formula & symmetry & method & heat of formation [eV per atom] \\
\hline
In-Sn compound In$_{2}$Sn & Fm$\bar{3}$m, #225 & SCAN & 0.01 \\
MnIr2Zn & R-3m & MACE-MPA-0 (machine-learned potential) & -0.22 \\